Simulation summary

r2SCAN run on Ba4Sc3O10 (space group I4/mmm) finished: saturation magnetization = 0.13 T, electron spin polarisation at ε_F = -100 %
r2SCAN+rVV10 run on Na3CaEu2BiSb2 (space group Amm2), 121Sb Mössbauer spectrum finished: Sb isomer shift δ (vs. InSb) = 1.49 mm/s, quadrupolar coupling constant at the Sb nucleus = 0.92 mm/s, antimony electric field gradient (V_zz) = -2.10 ×10²¹ V/m², Sb-site field-gradient asymmetry parameter = 0.14
r2SCAN+rVV10 run on Tl2UZr2Se6 (space group C2/m) finished: μ_U = 2.41 μ_B, μ_Zr = 0.26 μ_B
r2SCAN with spin–orbit coupling run on In5GaS7 (space group P21/m) finished: spin splitting of the valence band = 0.00 meV, VB spin-splitting coefficient α = 0.00 eV Å, conduction-band spin splitting = 0.00 meV, spin-splitting strength α in the conduction band = 0.00 eV Å